DFT results

InB3N2As2 in Pmm2, #25 | r2SCAN+rVV10 | formation energy: 0.3 eV/atom